DFT results

- gas-phase oxygen transfer Cu(hfac) + N2O → CuO(hfac) + N2, hfac: hexafluoroacetylacetonate: ωB97M-V//ωB97X-D3(BJ) (remark: spin-contaminated) quantum tunnelling correction factor at 100 °C from the Eckart model for the singlet pathway's highest transition state 1.3, quantum tunnelling correction factor at 200 °C from the Eckart model for the singlet pathway's highest transition state 1.2, quantum tunnelling correction factor at 300 °C from the Eckart model for the singlet pathway's highest transition state 1.1, quantum tunnelling correction factor at 400 °C from the Eckart model for the singlet pathway's highest transition state 1.1
- monoclinic HfO2 in P21/c, Ca on Hf's site next to N on O's site, charge +1, spin 1, on the O site with 3 Hf at a mean 2.08 Å, about C1 symmetry, nucleus: Hf with 7 O at 2.03 to 2.36 Å, 3.13 Å from the atom with the most spin: r2SCAN on HSE06 geometries Voronoi atomic spin population ρ 0.015 electrons
- AlN, N–B defect pair (N(i)–B(Al)), charge +3, Cs symmetry, local vibrational mode: the 3rd highest of 5, shared by the defect's N and B: r2SCAN meta-GGA (remark: the structure may be metastable in r2SCAN) ω_harm 1190 cm-1, harmonic frequency ω with nitrogen-15 substituted for the defect's nitrogen-14 atom 1169 cm-1, harmonic wavenumber ν̃ after ¹¹B → ¹⁰B isotope substitution of the defect boron atom 1199 cm-1, harmonic vibrational wavenumber after ¹⁴N → ¹⁵N isotopic substitution of one N atom 1.30 Å from the defect's N 1183 cm-1
- product complex (PC) for the ligand exchange AlF3(g) + Ga(CH3)3(g) → Al(CH3)F2(g) + Ga(CH3)2F(g), singlet spin state: PBE0-D3(BJ)//ωB97X-D3(BJ) (remark: not checked against measurements) ΔH_298 with respect to the isolated reactants -158.4 kJ/mol